Computed values

When initially clean α-MoO3(010) after 1:2 replacement of oxygen by fluorine (3.1 O nm⁻² replaced) (1.29 nm² supercell) is calculated with r²SCAN+rVV10 (remark: from a provisional projection; the slab may be too thin), the ICOBI-derived mean bond order of F–Mo bonds formed by added F having 1 Mo in the first coordination shell is 0.70.